formula  case  method  remark  thermochemical threshold energy at 0 K [eV]
gas-phase dissociative ionization e⁻ + VCl3(NMe2) → VCl3 + NMe2⁺ (rearranged) + 2 e⁻  -  PBE0-D3(BJ)//ωB97X-D3(BJ)  not checked against measurements  8.55
gas-phase dissociative electron attachment e⁻ + SbCl3(OMe2) → SbCl2(OMe2)⁻ (as loosely held pieces) + Cl  -  ωB97M-V//ωB97X-D3(BJ)  not checked against measurements; a ground state's spin is unsure  1.56
gas-phase dissociative ionization e⁻ + BPhCl2 → BPhCl + Cl⁺ + 2 e⁻  -  ωB97M-V//ωB97X-D3(BJ)  not checked against measurements  18.32
gas-phase ion-pair formation e⁻ + Fe(acac)3 → Fe(acac)2⁺ + acac⁻ + e⁻  acac: acetylacetonato  B2GP-PLYP-D3(BJ)//ωB97X-D3(BJ)  not checked against measurements  6.25
reaction TaCl3Br2(g) + e⁻ → TaCl2Br2⁺(g) + Cl(g) + 2e⁻  -  CCSD(T)//ωB97X-D3(BJ)  not checked against measurements  10.55
gas-phase dissociative ionization e⁻ + Pt(OH)(hfac) → Pt(hfac)⁺ + OH + 2 e⁻  hfac: hexafluoroacetylacetonato  PBE0-D3(BJ)//ωB97X-D3(BJ)  not checked against measurements  11.51
gas-phase dissociative electron attachment e⁻ + Cu(acac)(PMe3) → Cu(acac)⁻ + PMe3  acac: acetylacetonato  r²SCAN-D4//ωB97X-D3(BJ)  not checked against measurements  1.59
gas-phase dissociative electron attachment e⁻ + Mg(SiMe3)Cl → MgCl + SiMe3⁻  -  CCSD(T)//ωB97X-D3(BJ)  not checked against measurements  1.57
gas-phase dissociative electron attachment e⁻ + AlCl2(iPr-amd) → AlCl2⁻ + iPr-amd  iPr-amd: N,N'-diisopropylacetamidinato  PBE0-D3(BJ)//ωB97X-D3(BJ)  not checked against measurements  3.07
gas-phase dissociative electron attachment e⁻ + TeCl(NHtBu) → TeCl⁻ + NHtBu  -  r²SCAN-D4//ωB97X-D3(BJ)  not checked against measurements  -0.14
gas-phase dissociative ionization e⁻ + Cu(acac)(thf) → Cu(thf) + acac⁺ (rearranged) + 2 e⁻  acac: acetylacetonato, thf: tetrahydrofuran  r²SCAN-D4//ωB97X-D3(BJ)  not checked against measurements  12.44
gas-phase ion-pair formation e⁻ + As(NEtMe)2(OH) → As(NEtMe)(OH)⁻ + NEtMe⁺ (rearranged) + e⁻  -  B2GP-PLYP-D3(BJ)//ωB97X-D3(BJ)  not checked against measurements  6.92
the gas-phase ion-pair formation e⁻ + AlMe3(NMe3) → AlMe3⁻ + NMe3⁺ + e⁻  -  CCSD(T)//ωB97X-D3(BJ)  not checked against measurements  9.09
CoI(CO)2⁺ + CO + 2e⁻ channel in electron ionization of gas-phase CoI(CO)3  -  CCSD(T)//ωB97X-D3(BJ)  not checked against measurements; some of this molecule's thresholds have a large triples correction; a ground state's spin is unsure  9.60
the gas-phase dissociative ionization e⁻ + Sb(SiMe3)Cl2 → Sb(SiMe3)Cl + Cl⁺ + 2 e⁻  -  r²SCAN-D4//ωB97X-D3(BJ)  not checked against measurements  16.38
gas-phase ion-pair formation e⁻ + Co(vtms)(CO)(NO) → Co(vtms)(CO)⁺ + NO⁻ + e⁻  vtms: vinyltrimethylsilane  B2GP-PLYP-D3(BJ)//ωB97X-D3(BJ)  not checked against measurements  7.52
gas-phase dissociative electron attachment e⁻ + MoCl4(thf)2 → MoCl4(thf)⁻ + THF  thf: tetrahydrofuran  PBE0-D3(BJ)//ωB97X-D3(BJ)  not checked against measurements  -1.79
reaction Fe(CO)4(N2)(g) + e⁻ → Fe(CO)3(N2)⁻(g) + CO(g)  -  PBE0-D3(BJ)//ωB97X-D3(BJ)  not checked against measurements; the double hybrid and the other functionals disagree  -0.59
gas-phase ion-pair formation e⁻ + MgCp(OSiMe3) → Mg(OSiMe3)⁺ (rearranged) + Cp⁻ + e⁻  -  ωB97M-V//ωB97X-D3(BJ)  not checked against measurements  8.77
gas-phase electron-impact dissociative ionization Co(CF3)(CO)3 + e⁻ → CO⁺ + Co(CF3)(CO)2 + 2e⁻  -  ωB97M-V//ωB97X-D3(BJ)  not checked against measurements; a ground state's spin is unsure  15.03
gas-phase dissociative electron attachment e⁻ + YCp2Br → YCp2⁻ + Br  -  ωB97M-V//ωB97X-D3(BJ)  not checked against measurements; spin-contaminated  4.61
gas-phase dissociative ionization e⁻ + Zr(NMe2)3 → Zr(NMe2)2 + NMe2⁺ (rearranged) + 2 e⁻  -  r²SCAN-D4//ωB97X-D3(BJ)  not checked against measurements; a ground state's spin is unsure  9.70
gas-phase dissociative ionization e⁻ + ZrCl2(OMe)2 → ZrCl(OMe)2 + Cl⁺ + 2 e⁻  -  CCSD(T)//ωB97X-D3(BJ)  not checked against measurements  17.99
the gas-phase dissociative ionization e⁻ + TeCl(NHtBu) → Te(NHtBu) + Cl⁺ + 2 e⁻  -  r²SCAN-D4//ωB97X-D3(BJ)  not checked against measurements  15.80
gas-phase dissociative ionization e⁻ + SeH(SMe) → SeH + SMe⁺ (rearranged) + 2 e⁻  -  PBE0-D3(BJ)//ωB97X-D3(BJ)  not checked against measurements  10.37
the gas-phase dissociative ionization e⁻ + InMe(NEt2) → InMe + NEt2⁺ (rearranged) + 2 e⁻  -  CCSD(T)//ωB97X-D3(BJ)  not checked against measurements  6.21
the gas-phase dissociative ionization e⁻ + Cu(thd)2 → Cu(thd) + thd⁺ (rearranged) + 2 e⁻  thd: 2,2,6,6-tetramethyl-3,5-heptanedionato  ωB97M-V//ωB97X-D3(BJ)  not checked against measurements  9.28
ion-pair process e⁻ + Co(CF3)(CO)4 → [Co(CF3)(CO)3]⁻ + [CO]⁺ + e⁻ (gas phase)  -  r²SCAN-D4//ωB97X-D3(BJ)  not checked against measurements; the double hybrid and the other functionals disagree  12.95
gas-phase dissociative electron attachment e⁻ + MoCp(OH)2 → MoCp(OH)⁻ + OH  -  CCSD(T)//ωB97X-D3(BJ)  not checked against measurements; a ground state's spin is unsure  3.26
gas-phase DEA pathway from ZnCl(OAc) to the fragment anion OAc⁻ and its neutral counterpart ZnCl  -  CCSD(T)//ωB97X-D3(BJ)  not checked against measurements  1.40
the gas-phase dissociative electron attachment e⁻ + Zr(MeCp)(OMe) → Zr(MeCp) + OCH3⁻  -  CCSD(T)//ωB97X-D3(BJ)  not checked against measurements; a ground state's spin is unsure  3.85
gas-phase dissociative electron attachment e⁻ + Sn(allyl)Me3 → Sn(allyl)Me2⁻ + CH3  -  CCSD(T)//ωB97X-D3(BJ)  not checked against measurements  1.14